DFT results

1. parallel bilayer of InSe in AbbA AbbA stacking, compressed along the stacking direction at 4 GPa, stacking written bottom first, anions in caps: LDA (remark: not checked against measurements) energy (enthalpy) relative to AbbA BccB stacking 345.87 meV per unit cell, vertical distance between the nearest atomic planes of adjacent layers 3.249 Å
2. OSG (SiCOH) with one methyl group per three Si atoms (modeled as Si30C10O55H30), one NH3 molecule, bottleneck of one cell, ring = 10 Si + 10 O, d(bottleneck center–nearest atom) = 0.9 Å in the unperturbed host, guest–host d_min = 2.10 Å for H···O: transition-state theory on r²SCAN+rVV10 (remark: not checked against measurements; the glass is a bond-switching model; may hold only below about 10^5 Pa; a lower path may be missing; uncertain by an order of magnitude or more; a real film may be far more permeable) decimal logarithm of the permeability P (mol m⁻¹ s⁻¹ Pa⁻¹) of that simulation cell in the dilute-gas limit at 25 °C -21.9
3. Si3N4, recoil event initiated on the silicon sublattice, β-Si3N4 structure, PKA coordinated by 4 N, 182-atom supercell, 0 K, recoil direction [-0.23 -0.31 0.54 1], 41° from the direction to a bonded neighbor, impact parameter 0.8 Å with the N atom 3.8 Å ahead: r²SCAN molecular dynamics (remark: not checked against measurements) displacement threshold Td for residual damage of any type 53.8 eV, displacement threshold Td for generating any Frenkel pair 53.8 eV
4. zinc-blende GaAs in F-43m, Sn on As's site, charge -1: r2SCAN diagonal element of the isotropic on-site force-constant matrix of Sn 12.5 eV/Å²
5. monoclinic HfO2 in P2_1/c, missing O atom, oxygen site having 3 hafnium neighbours, mean distance 2.08 Å, excess of spin-up over spin-down worth 0 μB at charge +2 and 1 μB at charge +1: r2SCAN (remark: the host also self-traps holes; such barriers missed their lab check, and real ones can be far lower) classical activation energy for hole capture at charge +1, from the CC diagram 0.66 eV, non-radiative hole-capture barrier by Marcus theory, starting from charge state +1 0.58 eV
6. gas-phase formation of YHCl2 and BH2Cl from YCl3 and BH3 via ligand exchange: PW6B95-D3(BJ)//ωB97X-D3(BJ) (remark: not checked against measurements) enthalpy change of the reaction at 298 K 131.5 kJ mol⁻¹
7. hydrogenated amorphous silicon nitride (SiN:H) with 20% H (modelled as Si44N62H26), reaction Si-H + HBr → Si-Br + H2 of one molecule with one Si-H bond, at one 1.47 Å bond picked as typical, with the attacked Si bonded to 1 H and 3 N, and the leaving H to 1 Si: transition-state theory on r²SCAN+rVV10 (remark: not checked against measurements; the glass is a bond-switching model; the highest of 2 saddles; rough, as the saddle's unstable mode wasn't resolved; no tunnelling or back reaction) pre-exponential factor including the ZPE term at 25 °C (log10 of the value in s⁻¹) 12.7, base-10 logarithm of the unimolecular rate constant in s⁻¹ for reaction of the pre-reactive complex at 400 °C 6.4, log10 per-bond rate (s⁻¹, equilibrated with 1 bar of gas, 400 °C) -5.3, pre-exponential factor including the ZPE term at 400 °C (log10 of the value in s⁻¹) 12.5, base-10 logarithm of the unimolecular rate constant in s⁻¹ for reaction of the pre-reactive complex at 900 °C 9.0, log10 per-bond rate (s⁻¹, equilibrated with 1 bar of gas, 900 °C) -0.7
8. bare (111) face of copper, reaction Hf(MeCp)2Me(OMe) → Hf(MeCp)2(OMe)* + Me* (Hf(MeCp)2Me(OMe) = methoxo(methyl)bis(methylcyclopentadienyl)hafnium) at a full inhibitor layer of pyridine (bound by pyridine → C5H4N* + ½ H2; 4.7 per nm²), less one molecule per cell,, 1.48 nm² supercell, gas pressure 10 Pa: transition-state theory on rev-vdW-DF2//r²SCAN+rVV10 (remark: not checked against measurements; no saddle was found; the products lie above the transition state; with estimated vibrations) log10(r_fwd / s⁻¹) per site at 250 °C, reverse reaction neglected -7.9